Calculated properties

With PBE, we obtain for trigonal SnHf2O6 (P-3m1, No. 164) a computed smallest direct gap of 3.228 eV. With WC, we obtain for an isolated sheet of germanium monophosphide (+1.5% in-plane biaxial strain) an electron affinity of 4.07 eV. With PBE, we obtain for Ta2SbVO10 (Pm) a computed band gap of 0.92 eV. Calculations on hexagonal RuLuB (P-62m, No. 189) with PBEsol yield a density of states within about 0.2 eV of the Fermi level of 0.737 states/eV per atom. With HSE06@PBE, we obtain for SrAgSH (P4/nmm) a computed band gap of 2.36 eV. Calculations on AuH (P63mc) with PBEsol yield a density of states within about 0.2 eV of the Fermi level of 0.116 states/eV per atom. Calculations on an isolated sheet of MoWTe4 (-1.2% in-plane biaxial strain) with LDA+SOC yield an electron affinity of 3.88 eV. With RPBE, we obtain for orthorhombic TaTiSe4 (Cmmm, No. 65) (remark: doubtful: it includes the strain energy of another functional's geometry) a formation energy of -0.69 eV/atom.